MgYCu2 (space group #123) by r2SCAN meta-GGA → resistivity at 300 K 18.2 μΩ cm
Rh3Ni (space group P-6m2) by TM (remark: not the ground state; doubtful) → density of states within about 0.2 eV of the Fermi level 1.847 states/eV per atom, mean Fermi velocity 2.756 10⁵ m/s
Ti3MoGe2 (space group P-3m1) by revTPSS → density of states within about 0.2 eV of the Fermi level 0.729 states/eV per atom
NiAu3 (space group #123) by r2SCAN meta-GGA → density of states within about 0.2 eV of the Fermi level 0.569 states/eV per atom, mean Fermi velocity 4.598 10⁵ m/s, Drude plasma energy (mean over directions) 5.932 eV, Drude plasma energy (in the basal plane) 5.856 eV, Drude plasma energy (along c) 6.082 eV, resistivity times mean free path, ρλ (mean over directions) 10.37 10⁻¹⁶ Ω m²